DFT results

Calculations on triclinic SnSbF5 in P1 with HSEsol yield a calculated lowest direct band-gap energy E_dir of 4.830 eV.
With optB88-vdW, we obtain for orthorhombic Al3In2As4Sb in Imm2 a calculated lowest direct band-gap energy E_dir of 0.460 eV.
Calculations on orthorhombic SnGe2SiO8 in Cmmm with HSE06@PBE yield a calculated lowest direct band-gap energy E_dir of 3.770 eV.
With GLLB-SC, we obtain for beta-acetonitrile (C2H3N) in Cmc21 (at 6 GPa) a calculated lowest direct band-gap energy E_dir of 8.801 eV.